Computed values

[r2SCAN] InAl₂GaAs₂Bi₂ (Cm), on the lattice of InAl2GaAs2Sb2: calculated smallest direct gap = 0.210 eV
[SCAN] TlInF₆ (R3̄), on the lattice of TlGaF6: calculated smallest direct gap = 3.524 eV
[HISS] InGa₆N₇ (R3): calculated smallest direct gap = 3.327 eV, hole mass (harmonic mean over directions) = 0.422 m_e
[PBEsol] InBiO4 (Cmcm) (remark: doubtful: the gap is so narrow that the bands may be crossed or inverted): calculated smallest direct gap = 0.107 eV